Task: estimate the DD-PBE0 on HSE06 geometries result for the Ca-Si pair (Ca_Ga–Si_Ga) in wurtzite gallium mononitride (P63mc) (charge +1, spin 1/2, about C1 symmetry, nucleus: Ga with 4 N at 1.92 to 1.98 Å, 1.98 Å from the atom with the most spin) (remark: the isotropic part lacks core polarization).
Answer: gallium-69 contact hyperfine constant -79.6 MHz and axial hyperfine coupling constant b of ⁶⁹Ga (with A∥ = a + 2b) -1.96 MHz

Task: estimate the DD-PBE0 on HSE06 geometries result for the Ga-Ga pair (Ga_Si–Ga_Si) in zinc-blende SiGe (F-43m) (an ordered alloy, charge -1, spin 1/2, about C2v symmetry, nucleus: Ga with 4 Ge at 2.42 to 2.45 Å, part of the defect, 2.44 Å from the atom with the most spin, mean of 2 alike) (remark: the cell is far too small for this state; the isotropic part lacks core polarization).
Answer: gallium-69 contact hyperfine constant -12.9 MHz and axial hyperfine coupling constant b of ⁶⁹Ga (with A∥ = a + 2b) 15.8 MHz

Task: estimate the PBEsol on HSE06 geometries result for a vacancy of O next to a vacancy of O in beta-Ga2O3 (C2/m) (charge +1, spin 1/2, on the O site with 3 Ga at a mean 1.91 Å and the O site with 3 Ga at a mean 1.87 Å, about C1 symmetry, nucleus: Ga with 2 O at 1.90 to 1.92 Å and 1 Ga at 2.56 Å, with the most spin) (remark: this charge is never the stable one; the isotropic part lacks core polarization).
Answer: gallium-69 contact hyperfine constant 375 MHz and axial hyperfine coupling constant b of ⁶⁹Ga (with A∥ = a + 2b) 58.9 MHz

Task: estimate the DD-PBE0 on HSE06 geometries result for Tc on Ga's site in zinc-blende GaP (F-43m) (charge -1, spin 1/2, about C3v symmetry, nucleus: Ga with 4 P at 2.34 to 2.36 Å, 3.79 Å from the atom with the most spin, mean of 3 alike) (remark: rough, as it's sensitive to the k-mesh; the isotropic part lacks core polarization).
Answer: gallium-69 contact hyperfine constant -19.9 MHz and axial hyperfine coupling constant b of ⁶⁹Ga (with A∥ = a + 2b) -1.37 MHz

Q: What does DD-PBE0 on HSE06 geometries give for the Si-vacancy pair (Si_As–Va_As) in zinc-blende gallium monoarsenide (charge -1, spin 1/2, about C1 symmetry, nucleus: Ga with 3 As at 2.50 to 2.62 Å and 1 Ga at 2.90 Å, 3.58 Å from the atom with the most spin) (remark: this charge is never the stable one; rough, as it's sensitive to the k-mesh; the isotropic part lacks core polarization)?
A: The gallium-69 contact hyperfine constant is 221 MHz and the axial hyperfine coupling constant b of ⁶⁹Ga (with A∥ = a + 2b) is 6.87 MHz.

Q: What does HSE give for the Ga-Si pair (Ga_Ge–Si_Ge) in argutite (germanium(IV) oxide) (charge 0, spin 1/2, about Cs symmetry, nucleus: Ga with 6 O at 1.89 to 2.08 Å, part of the defect, 2.08 Å from the atom with the most spin) (remark: the isotropic part lacks core polarization)?
A: The gallium-69 contact hyperfine constant is -30.4 MHz and the axial hyperfine coupling constant b of ⁶⁹Ga (with A∥ = a + 2b) is -0.59 MHz.